First-principles data

Fr2GeSe3 (C2/m, No. 12) | r2SCAN+rVV10 | average partial charge on francium by Bader partitioning: 0.81 e | average partial charge on germanium by Bader partitioning: 1.03 e | average partial charge on selenium by Bader partitioning: -0.88 e
AgCl8Cu2Pu (P-1, No. 2) | r2SCAN+U+rVV10 | average partial charge on silver by Bader partitioning: 0.68 e | average partial charge on copper by Bader partitioning: 0.82 e | average partial charge on plutonium by Bader partitioning: 2.24 e | average partial charge on chlorine by Bader partitioning: -0.57 e
Cr2Si2Y (I4/mmm, No. 139) | r2SCAN meta-GGA | average partial charge on yttrium by Bader partitioning: 1.67 e | average partial charge on chromium by Bader partitioning: 0.43 e | average partial charge on silicon by Bader partitioning: -1.27 e
ordered SrIn2Ga1.5Al0.5 (P-4m2, No. 115) | r2SCAN meta-GGA | average partial charge on strontium by Bader partitioning: 1.40 e | average partial charge on indium by Bader partitioning: -0.43 e | average partial charge on gallium by Bader partitioning: -0.50 e | average partial charge on aluminum by Bader partitioning: 0.40 e
Ga2GeS (I-42d, No. 122) | r2SCAN meta-GGA | average partial charge on gallium by Bader partitioning: 0.69 e | average partial charge on germanium by Bader partitioning: -0.42 e | average partial charge on sulfur by Bader partitioning: -0.97 e
Co2Sc6Zn (Immm, No. 71) | r2SCAN meta-GGA | average partial charge on scandium by Bader partitioning: 1.16 e | average partial charge on cobalt by Bader partitioning: -2.33 e | average partial charge on zinc by Bader partitioning: -2.27 e
Ca2RhGe2 (C2/m) | r2SCAN meta-GGA | average partial charge on calcium by Bader partitioning: 1.36 e | average partial charge on rhodium by Bader partitioning: -0.96 e | average partial charge on germanium by Bader partitioning: -0.88 e
Tl4MnCl6 (P4/mnc) | r2SCAN+U+rVV10 | average partial charge on thallium by Bader partitioning: 0.73 e | average partial charge on manganese by Bader partitioning: 1.44 e | average partial charge on chlorine by Bader partitioning: -0.73 e
BiSnTi (Fddd, No. 70) | r2SCAN meta-GGA | average partial charge on titanium by Bader partitioning: 1.00 e | average partial charge on tin by Bader partitioning: -0.53 e | average partial charge on bismuth by Bader partitioning: -0.47 e
Rb6AuI3Cl2 (C2/m) | r2SCAN+rVV10 | average partial charge on rubidium by Bader partitioning: 0.83 e | average partial charge on gold by Bader partitioning: -0.79 e | average partial charge on iodine by Bader partitioning: -0.81 e | average partial charge on chlorine by Bader partitioning: -0.86 e
O14Ru3Sr6 (P3, No. 143) | r2SCAN meta-GGA | average partial charge on strontium by Bader partitioning: 1.62 e | average partial charge on ruthenium by Bader partitioning: 1.97 e | average partial charge on oxygen by Bader partitioning: -1.12 e
GaTe4Zr2 (P2/m, No. 10) | r2SCAN+rVV10 | average partial charge on gallium by Bader partitioning: 0.46 e | average partial charge on zirconium by Bader partitioning: 1.70 e | average partial charge on tellurium by Bader partitioning: -0.96 e
BaCl6HgPb (P-31c, No. 163) | r2SCAN+rVV10 | average partial charge on barium by Bader partitioning: 1.64 e | average partial charge on lead by Bader partitioning: 1.34 e | average partial charge on mercury by Bader partitioning: 0.98 e | average partial charge on chlorine by Bader partitioning: -0.66 e
CaNiAl3 (Pnma) | r2SCAN meta-GGA | average partial charge on calcium by Bader partitioning: 1.29 e | average partial charge on nickel by Bader partitioning: -3.50 e | average partial charge on aluminum by Bader partitioning: 0.74 e
AgMnTi2 (P4/mmm, No. 123) | r2SCAN meta-GGA | average partial charge on titanium by Bader partitioning: 1.14 e | average partial charge on manganese by Bader partitioning: -1.38 e | average partial charge on silver by Bader partitioning: -0.90 e
Sc3CoIr2 (Cmmm) | r2SCAN meta-GGA | average partial charge on scandium by Bader partitioning: 1.57 e | average partial charge on cobalt by Bader partitioning: -1.07 e | average partial charge on iridium by Bader partitioning: -1.82 e